Calculated properties

crystal; symmetry; case; method; remark; result
a-InGaZnO4 obtained at a quenching rate of 270 K ps⁻¹; -; "O atom (of a hydroxyl; neighbours In at 2.15 Å (which has 5 O), In at 2.19 Å (6 O); H at 0.972 Å; 0.97 Å from the defect) at interstitial H (charge +1; as a hydroxyl; nearest metals Zn at 2.6 Å, In at 2.6 Å, In at 2.7 Å, Ga at 3.4 Å and Ga at 3.4 Å)"; r²SCAN; "not checked against measurements; a learned potential made the glass; without the cell's charged background, about 0.2 eV higher per unit of positive charge; with the core hole its sign may differ"; "initial-state ΔBE(O 1s) vs. the O mean in the defect-free film 1.03 eV; initial-state O 1s core-level binding energy shift relative to the same atom in the defect-free structure 1.54 eV"
SiH2(NMe2)2 adsorbed on α-quartz SiO2(0001) with 9.7 geminal silanols per nm²; -; coverage 0.70 per nm², intact; r2SCAN+rVV10; this method missed its lab check; energy of adsorption, negative when adsorption is favorable -0.66 eV
a single Co adatom on bare WC(0001), ending in W; -; unreacted with the surface; RPBE; the same calculation in r2SCAN+rVV10 missed its lab check; −E_ads, relative to the free atom (positive for stable adsorption) 3.97 eV
amorphous HfO2 on amorphous InGa3Zn2O8; -; "O atom (bonded to 2 Ga at 1.94 to 2.15 Å, 1 Zn at 1.98 Å and 1 In at 2.21 Å; 2.3 Å from the defect's centre; 4.7 Å into the amorphous InGa3Zn2O8 from the interface) at an O vacancy (charge +2; 4.1 Å into the amorphous InGa3Zn2O8 from the interface) in a stack"; HSE06 ΔSCF; "atoms' shifts narrowly missed their lab check; one small model of the interface; includes a wider rearrangement of the stack; atoms move off their sites"; ΔBE(O 1s) vs. the interior mean of defect-free amorphous InGa3Zn2O8 1.32 eV
wurtzite GaN; -; N-on-Ga antisite, net spin moment: 1 μB for charge +1, 0 μB for charge 0; HSE06 + one-dimensional multiphonon theory; "from an extrapolated curve; other routes probably dominate; such values missed their lab check badly, and real capture can be far faster"; "σ_p (direct multiphonon, 300 K, q = 0) 3.3e-23 cm²; σ_p (direct multiphonon, 150 K, q = 0) 7.9e-24 cm²; σ_p (direct multiphonon, 450 K, q = 0) 1.6e-22 cm²; direct multiphonon rate coefficient for hole capture at room temperature into the defect with initial charge q = 0 3.3e-16 cm³/s; apparent activation energy E_σ for hole capture at charge 0, from the cross-section near 300 K 0.09 eV"
gaseous Al(CH3)2Br; -; at 10 Pa with 100 Pa N2 as the bath gas; unimolecular rate theory on r2SCAN-D4//PBE0-D3(BJ); the same calculation in ωB97M-V missed its lab check on main-group rates; "log10 of an upper bound on the total one-step unimolecular decomposition rate in s⁻¹ at 100 °C -26.5; log10 of an upper bound on the total one-step unimolecular decomposition rate in s⁻¹ at 200 °C -17.1; log10 of an upper bound on the total one-step unimolecular decomposition rate in s⁻¹ at 300 °C -11.0; log10 of an upper bound on the total one-step unimolecular decomposition rate in s⁻¹ at 400 °C -6.7; temperature at which the maximum estimate of the total one-step unimolecular dissociation rate reaches 0.01 s⁻¹ 565 °C"
Ge(100)-(2×1), with one OH and one H on each dimer, and every OH on the same side of the row; -; band of the antisymmetric deformation of CH3 bonded to N (12 modes per cell) at the reacting site after the step O-H* + Hf(NMe2)4 → O-Hf(NMe2)3* + HNMe2, 1.3 nm² cell; PBEsol; "not checked against measurements; the product may have lower forms; rough, from few k-points"; IR band intensity per simulation cell (sum over both field directions parallel to the surface) 91 km/mol
Li2PdAl; F-43m; -; RPBE + Boltzmann transport with electron-phonon scattering; the same calculation in r2SCAN missed its lab check; "electron-phonon resistivity ρ_e-ph at T = 295 K 7.97 μΩ-cm; λ_mfp at 295 K, from ρλ/ρ_e-ph 10.7 nm"
MoCpN(CO) adsorbed on Mo(110); -; -; rev-vdW-DF2; -; "d_C–O of the adsorbed species 1.35 Å; d_Mo–N of the adsorbed species 2.09 Å"
pristine NiSi(010) in the Pnma setting with b as the smallest lattice parameter; -; "C atom (in CH3S; bonded to 3 H and S) of reacted MeSH (split into CH3S (on Si) and H (on Si)), areal coverage of 0.89 per square nanometer"; PBEsol ΔSCF on r2SCAN+rVV10 geometries; "not checked against measurements; the thin slab distorts; the surface is metastable, as it has a lower form; other products may be lower"; core-level C 1s binding-energy shift (relative to C bonded to 3 H and S in gaseous MeSH, after adding the adsorbate-free surface's work function) -2.01 eV
protonolysis reaction BCl3(g) + CH3OH(g) → BCl2OCH3(g) + HCl(g); -; -; PBE0-D3(BJ)//ωB97X-D3(BJ); -; Δ_rH(298 K) -63.2 kJ/mol
the first intermediate in the aqueous cleavage of the In-O bond of In(OH)2(H2O)-OIn(OH)2(H2O) (a cluster model of In2O3) by H2O2 (keeping its O-O bond); -; "3 further explicit waters, etchant at 1 mol/L, a path on which the metal first binds the new group; at this point: with the bond whole and a new group other than water on the metal"; B3LYP-D4/C-PCM; -; In–O distance to the leaving group 2.168 Å
interstitial H atom in the vicinity of the a-HfO2/a-In3GaZn2O8 interface; -; at a depth of 5.6 Å in amorphous HfO2 from interface 2, bonded to 1 Hf + 1 O for q = +1 and to 2 Hf for q = -1; HSE06; "one site in one model; shallow levels aren't counted"; stable defect charge from VBM to CBM of amorphous In3GaZn2O8 1 e
tetragonal polymorph of HfO2 (P42/nmc) with silicon replacing 6.25% of the host cations; -; epitaxially strained to the (111) plane of the polar phase at -3% biaxial strain, in its own lowest-energy orientation, single Hf30Si2O64 SQS; r²SCAN; "not checked against measurements; the tetragonal cell is distorted, and is tetragonal only on average"; "min(a_pc, b_pc, c_pc) 5.040 Å; intermediate pseudocubic lattice parameter 5.098 Å; largest pseudocubic lattice parameter 5.240 Å"
an isolated pair of neutral Be and Mo atoms; -; lowest electronic state found, head-on collision, by centre-of-mass energy; scalar-relativistic MP2; not checked against measurements; "r_min at 1 eV 1.841 Å; r_min at 3 eV 1.613 Å; r_min at 10 eV 1.283 Å; r_min at 30 eV 1.014 Å; r_min at 100 eV 0.763 Å; r_min at 300 eV 0.544 Å"
the gas-phase reaction MoOCl4 + Si(OH)2(OSiH3)2 → MoO(OSi(OH)(OSiH3)2)Cl3 + HCl; -; "second reactant: a molecular model of a geminal silanol; surface modeled: silica"; ωB97M-V//ωB97X-D3(BJ); -; "Eckart tunneling correction factor for the highest transition state at 100 °C 1.4; Eckart tunneling correction factor for the highest transition state at 200 °C 1.2; Eckart tunneling correction factor for the highest transition state at 300 °C 1.2; Eckart tunneling correction factor for the highest transition state at 400 °C 1.1"
pristine Si0.5Ge0.5(100) with tilted dimers in a p(2×2) arrangement; -; reaction SiCl4 → SiCl3* + Cl*, 1.22 nm² surface unit cell, gas-phase pressure of 10 Pa; transition-state theory on optB88-vdW//r2SCAN+rVV10; "r2SCAN+rVV10 missed its lab check on sticking probabilities; a by-product's leaving isn't counted; a lower path may exist; one random arrangement of the alloy; the saddle covers only part of the step; with estimated vibrations"; "log10 of the net rate per site in s⁻¹ at 150 °C, ignoring competing reactions 1.1; log10 of the net rate per site in s⁻¹ at 250 °C, ignoring competing reactions 1.1; log10 of the net rate per site in s⁻¹ at 350 °C, ignoring competing reactions 1.1; log10 of the net rate per site in s⁻¹ at 450 °C, ignoring competing reactions 0.7"
Nb substituting for Ta at a (11-20)-oriented 180° domain wall in R3c LiTaO3; -; Y-wall, charge state 0, defect site (0, 0, 0) in rhombohedral coordinates of the non-polar reference structure, 81 Å² wall area per defect; HSE06 on r2SCAN+rVV10 geometries; not checked against measurements; "energy barrier for the domain wall to step through the defect in the easier direction 0.115 eV; harder-direction activation barrier for a domain-wall step across the defect 0.115 eV; maximum cumulative energy rise as the domain wall passes the defect, easier direction 0.148 eV; largest overall uphill energy for the domain wall to get past the defect, harder of the two directions 0.148 eV; DW migration barrier, defect-free, same wall area 0.099 eV"
an isolated pair of neutral H and He atoms; -; lowest electronic state found, relative to the separate atoms; scalar-relativistic r2SCAN; not checked against measurements; "interaction energy at a separation of 1.2 Å 1.015 eV; interaction energy at a separation of 1.3 Å 0.754 eV; interaction energy at a separation of 1.4 Å 0.558 eV; interaction energy at a separation of 1.5 Å 0.411 eV; interaction energy at a separation of 1.6 Å 0.301 eV; interaction energy at a separation of 1.8 Å 0.158 eV"
the gas-phase dissociative ionization e⁻ + WCl5(PMe3) → WCl5⁺ + PMe3 + 2 e⁻; -; -; ωB97M-V//ωB97X-D3(BJ); not checked against measurements; thermodynamic threshold (T = 0 K) 10.35 eV
rock-salt ZrN; Fm-3m; Re on Zr's site; PBEsol; not checked against measurements; one third of the trace of the isotropic elastic dipole tensor, Tr(P)/3 (positive if the defect expands the lattice) -7.9 eV
gas-phase decomposition of the IrF3(OH)⁻ anion to OH⁻ and neutral IrF3; -; -; ωB97M-V//ωB97X-D3(BJ); not checked against measurements; dissociation energy (T = 0 K) 5.34 eV
Co1 Si2; -; densely packed step exposing a triangular microfacet (step B) on the (111) facet, fluorite structure, unreconstructed, full Si-Co-Si trilayer termination, single-layer step on vicinal (110), terrace width 4.3 Å, second most stable edge in PBEsol at midpoint chemical potentials, lowest-coordinated edge atom 3-fold Si, 1 excess Si per period relative to bulk and terraces; RPBE on rescaled PBEsol geometries; such dipoles came out smaller than the few measured ones; step-edge dipole p_step per unit cell along the step (positive if the work function drops) 0.092 D
isolated Ti⁰–Pd⁰ atom pair; -; lowest electronic state found, head-on collision, vs. center-of-mass energy; scalar-relativistic LDA; not checked against measurements; "r_min at 1000 eV 0.594 Å; r_min at 3000 eV 0.409 Å"
isolated tungsten adatom on an unsupported 2H-MoSe2 monolayer; -; -; HSE06; "the same atoms are lower as another defect; such sites, shapes and spins missed their lab check"; "N_↑ − N_↓ (q = +2) 0.0 μ_B; nearest-neighbor distance of the W atom (to Mo) in the +2 charge state 2.33 Å; Δz of W above the outermost atomic plane (q = +2) 0.09 Å; Bader charge on W (q = +2) 0.85 e; N_↑ − N_↓ (q = +1) 1 μ_B; nearest-neighbor distance of the W atom (to Mo) in the +1 charge state 2.32 Å"
C40 NbSi2; P6222; -; r2SCAN + SOC + Boltzmann transport; the same calculation in r2SCAN missed its lab check; "a-axis phonon-limited resistivity at 295 K 40.0 μΩ-cm; phonon-limited electrical resistivity along c at 295 K 21.3 μΩ-cm; phonon-limited electrical resistivity at 295 K, averaged over directions 31.0 μΩ-cm"
the gas-phase dissociative electron attachment e⁻ + GaCl(NMe3) → GaCl⁻ + NMe3; -; -; ωB97M-V//ωB97X-D3(BJ); not checked against measurements; thermodynamic threshold (T = 0 K) 0.40 eV
hexagonal Ni1 Sc1 Sn1; P-62m; r2SCAN lattice parameters and atomic positions; HSE06; -; average carrier speed at the Fermi level 6.37 ×10⁵ m/s
gaseous NbI; -; name: niobium monoiodide; CCSD(T)//ωB97X-D3(BJ); not checked against measurements; "VIE 7.00 eV; adiabatic ionization energy 6.96 eV"
a-InGaZnO (In:Ga:Zn = 3:1:1); -; "In atom (bonded to 6 O; 3.98 Å from the defect) at an O vacancy holding one H (charge +1; as H on metal; the missing O was bonded to 1 In and 3 Zn; nearest metals In at 2.0 Å, Zn at 2.1 Å, Zn at 2.2 Å, Zn at 2.7 Å and Zn at 3.2 Å)"; r²SCAN; "not checked against measurements; a learned potential made the glass; without the cell's charged background, about 0.2 eV higher per unit of positive charge; with the core hole its sign may differ"; "initial-state ΔBE(In 1s) vs. the In mean in the defect-free film -0.25 eV; initial-state In 1s core-level binding energy shift relative to the same atom in the defect-free structure -0.01 eV"
monoclinic P21/c ZrO2 co-doped with Ga (3.12%) and Ta (3.12%) on the cation sublattice; -; no applied stress, one SQS realization with cell contents Zr30GaTaO64; PBEsol; -; "mean static relative permittivity at constant strain 20.9; ε_min^S (static, smallest principal value) 17.2; intermediate principal static dielectric constant at constant strain 21.8; largest principal static ε_r at constant strain 23.8"
barium-doped Hf0.75Zr0.25O2, monoclinic P21/c polymorph, 3.12% cation-site substitution, 1.56% of O sites vacant as compensation; -; no applied stress, one SQS realization with cell contents Hf23Zr8BaO63; HSE06; not checked against measurements; direction-averaged optical permittivity 4.31